When wolframite indium orthotantalate in #13 is calculated with HSEsol, the theoretical VBM–CBM gap is 5.22 eV. When ordered Cd0.2Zn0.8O in #82 is calculated with DFT-HSE06, the theoretical VBM–CBM gap is 1.98 eV. We ran DFT-r2SCAN on the (110) surface of CoAgAl2 in Fm-3m (6.4 Å film) and found that its theoretical VBM–CBM gap is 0.00 eV. When the (11-20) anti-CdCl2-type cesium monoxide surface in #166 (12.4 Å film) is calculated with LDA (VWN), the theoretical VBM–CBM gap is 0.76 eV. Experimentally, bulk Cs2O (R-3m) has a band gap of 2.0 eV (approximate). When MnPt2Al4 in #166 is calculated with DFT-r2SCAN, the theoretical VBM–CBM gap is 0.00 eV. We ran HISS on the (110) ordered Hf0.6Zr0.4C surface in #139 (4.6 Å film) and found that its theoretical VBM–CBM gap is 0.00 eV. When a (100) film of Ti2WB2 (about 9 Å thick (on the ordered crystal's own axes), with Hf for the outermost Ti) is calculated with DFT-HSE06, the theoretical VBM–CBM gap is 0.00 eV. We ran r²SCAN+rVV10 on the (100) YCuSb2 surface in #129 (10.6 Å film) and found that its theoretical VBM–CBM gap is 0.00 eV. We ran DFT-r2SCAN on Ru2Co5 in R-3m and found that its theoretical VBM–CBM gap is 0.00 eV. When the (100) K2CdCl4 surface in #12 (5.7 Å film) is calculated with HISS, the theoretical VBM–CBM gap is 5.70 eV. We ran DFT-PBEsol on a (110) slab of ordered In0.5Ga0.5Bi (about 13 Å thick (on the ordered crystal's own axes), with As for the outermost Bi) and found that its theoretical VBM–CBM gap is 0.00 eV. When the (010) Sr2Bi2O2S3 surface in #12 (7.9 Å film) is calculated with DFT-HSE06, the theoretical VBM–CBM gap is 2.78 eV. When Rh5Ge3 in #55 is calculated with DFT-PBEsol, the theoretical VBM–CBM gap is 0.00 eV. Measurements on it find a band gap of 0 eV (a metal, no gap). We ran HISS on Ti3TaNb2Ru6 in P-3m1 and found that its theoretical VBM–CBM gap is 0.00 eV. We ran evGW0@PBEsol on Mg2NiO4 in Cmmm and found that its theoretical VBM–CBM gap is 3.19 eV. When Ti3MoC4 in #12 is calculated with BEEF-vdW, the theoretical VBM–CBM gap is 0.00 eV. When Fe7Ni2 in #164 is calculated with DFT-r2SCAN, the theoretical VBM–CBM gap is 0.00 eV. When Mg3MoN4 in C2/m is calculated with TASK, the theoretical VBM–CBM gap is 2.62 eV. When the (001) RuFeIr3 surface in #12 (10.2 Å film) is calculated with PBEsol+DMFT, the theoretical VBM–CBM gap is 0.00 eV. We ran HSE12 on the (11-20) Y3AuZn2 surface in #164 (12.5 Å film) and found that its theoretical VBM–CBM gap is 0.00 eV. We ran DFT-PBEsol on the (110) CaZrIr2 surface in #123 (11.4 Å film) and found that its theoretical VBM–CBM gap is 0.00 eV. We ran DFT-PBEsol on the (001) Sc3Rh surface in #62 (9.0 Å film) and found that its theoretical VBM–CBM gap is 0.00 eV. Measurements on bulk Sc3Rh (phase not stated) find a band gap of 0 eV (a metal, no gap). When anti-CdCl2-type yttrium hypocarbide is calculated with WC, the theoretical VBM–CBM gap is 0.00 eV. In the lab, it shows a band gap of 0 eV (metallic, no gap). When Ta3Si in #82 is calculated with DFT-HSE06, the theoretical VBM–CBM gap is 0.00 eV. Experimentally, Ta3Si (A15, Pm-3n) has a band gap of 0 eV (a metal, no gap). When SrRuPb2O6 in #14 is calculated with DFT-HSE06, the theoretical VBM–CBM gap is 0.00 eV. When the (010) Ba2Y2O5 surface in #12 (8.5 Å film) is calculated with DFT-HSE06, the theoretical VBM–CBM gap is 3.48 eV. We ran DFT-r2SCAN on the (001) RbSb2Se4 surface in #2 (9.3 Å film) and found that its theoretical VBM–CBM gap is 1.96 eV. When the (110) Ag4Cu surface in #47 (9.1 Å film) is calculated with DFT-PBEsol, the theoretical VBM–CBM gap is 0.00 eV. When an atomically thin sheet of ZrSeTe in #8 (1 layer) is calculated with HSEsol, the theoretical VBM–CBM gap is 0.25 eV. We ran DFT-HSE06 on the (110) ScPdCuSn surface in #216 (9.1 Å film) and found that its theoretical VBM–CBM gap is 0.00 eV. When the (10-10) TaNiSi surface in #189 (5.3 Å film) is calculated with HISS, the theoretical VBM–CBM gap is 0.00 eV. When the (10-10) InBiO2 surface in #194 (5.8 Å film) is calculated with DFT-HSE06, the theoretical VBM–CBM gap is 0.00 eV.